Cs$_{2}$O$_{2}$ (cesium peroxide) (Immm, #71) was studied in G0W0 from r2SCAN, where its smallest direct quasiparticle gap from G0W0 on top of r2SCAN equals 3.90 eV and its offset of the smallest direct gap above the band gap in G0W0 starting from r2SCAN equals 0.04 eV.
ScZr3Ni2 (Fmm2) (wavelength: 633, thickness: 10) was studied in PBEsol, where its colour coordinate b* equals 4, its chroma C* equals 4, its solar absorption efficiency of a flat surface equals 34 %, its luminous transmittance in daylight (10 nm film) equals 21 %, its width of the spectral range with hyperbolic behavior equals 0.00 eV and its polarization-dependent reflectance difference (633 nm) equals 9 points.